r²SCAN run on PtNiGa (space group P63/mmc) finished: energy of formation = -0.47 eV per atom
r²SCAN run on MnAl (space group Pm-3m), +2% biaxial strain in the (111) plane finished: lowest optical phonon at the zone centre (negative if imaginary) = 281.0 cm⁻¹
PBEsol on HSE06 bands + spin-orbit coupling run on rhombohedral ScAlN2 (space group R-3m), +3% (0001) biaxial strain (remark: doubtful) finished: hole mobility at 300 K (mean over directions) = 289.6 cm²/(V s), hole mobility at 300 K (normal to the strained plane) = 503.5 cm²/(V s)
r²SCAN run on tetragonal HfTiSn2 (space group P4/mmm) finished: energy of formation = -0.22 eV per atom
GGA-PBEsol run on tetragonal BaCuGe3 (space group I4mm) finished: density of states within about 0.2 eV of the Fermi level = 0.210 states/eV per atom
PBEsol+SOC run on tetragonal NiCo2In3 (space group P4/mmm) finished: density of states within about 0.2 eV of the Fermi level = 0.553 states/eV per atom, largest spin moment on one atom = 0.600 μB, largest orbital moment on one atom, in size = 0.038 μB
SevenNet-0 (machine-learned potential) run on hexagonal YNi2Ga (space group P63/mmc) finished: energy of formation = -0.57 eV per atom
DD-r2SCANH+SOC run on Li2Ag2TiSe4 (space group C222) finished: theoretical band gap = 2.58 eV
TM run on cubic FeCo2Zn (space group Fm-3m) finished: density of states within about 0.2 eV of the Fermi level = 0.760 states/eV per atom, mean Fermi velocity = 2.687 10⁵ m/s, spin polarisation near the Fermi level = -47.56 %, largest spin moment on one atom = 2.615 μB
GGA-PBEsol run on hexagonal NaSrP (space group P-62m) finished: elastic constant C13 = 21.55 GPa, elastic constant C33 = 89.41 GPa, elastic constant C44 = 33.15 GPa, Poisson's ratio (Hill average) = 0.199, longitudinal speed of sound in a polycrystal = 5.073 km/s, transverse speed of sound in a polycrystal = 3.110 km/s
rev-vdW-DF2 run on 1T-tin(IV) selenide (space group P-3m1) (remark: without LO-TO splitting) finished: top optical phonon = 236 cm⁻¹
r²SCAN run on orthorhombic SnGe2SiO8 (space group Cmmm) finished: lattice constant a = 6.215 Å, lattice constant b = 6.332 Å, lattice constant c = 5.834 Å, density = 6.077 g/cm³, mean distance to the nearest neighbour = 1.855 Å
LDA run on orthorhombic copper germanium sulphide (space group Imm2), under uniaxial strain of +1.2% in the [001] direction finished: density of states within about 0.2 eV of the Fermi level = 0.085 states/eV per atom, energy relative to the unstrained cell = 0.475 meV/atom, uniaxial stress, positive in tension = 0.759 GPa
PET-OMAD-S (machine-learned potential) run on rhombohedral CdZnSeTe (space group R3m) finished: elastic constant C44 = 15.30 GPa, Poisson's ratio (Hill average) = 0.335, longitudinal speed of sound in a polycrystal = 3.606 km/s, transverse speed of sound in a polycrystal = 1.795 km/s, elastic Debye temperature = 197.4 K
HSE06 run on GaAlPAs (space group R3m), -2% uniaxial strain along [0001] finished: theoretical band gap = 1.95 eV
DD-r2SCANH run on rhombohedral KSc2BiO6 (space group R3), under 8 GPa finished: theoretical band gap = 3.64 eV
HSE12s run on tetragonal Mn2AlGe (space group I4mm) finished: lowest optical phonon at the zone centre (negative if imaginary) = 117.4 cm⁻¹
r²SCAN run on orthorhombic Ba3SrO8 (space group Imm2) finished: energy of formation = -2.00 eV per atom
HSEsol run on YNi4Sn (space group Cmmm) finished: volume = 14.6 Å³ per atom
HSE06 run on orthorhombic Sr2CdSb2 (space group Cmc21) finished: theoretical band gap = 1.24 eV
r²SCAN run on tetragonal Ni2RhAl (space group P4/mmm), lattice fixed to that of Pt2RhAl finished: density of states within about 0.2 eV of the Fermi level = 0.851 states/eV per atom, mean Fermi velocity = 3.008 10⁵ m/s, spin polarisation near the Fermi level = -50.49 %, largest spin moment on one atom = 0.684 μB
GGA-PBEsol run on monoclinic MgAg2Al2 (space group C2/m), +3.6% (001) biaxial strain finished: density of states within about 0.2 eV of the Fermi level = 0.236 states/eV per atom, mean in-plane stress, positive in tension = 3.529 GPa
PET-OMat-S (machine-learned potential) run on cubic ScZrRuFe (space group F-43m), -0.75% (001) biaxial strain finished: energy relative to the unstrained cell = 1.631 meV/atom, mean in-plane stress, positive in tension = -2.159 GPa
LDA run on tetragonal Ti3MnFe2 (space group P4/mmm) finished: density of states within about 0.2 eV of the Fermi level = 0.759 states/eV per atom, largest spin moment on one atom = 0.069 μB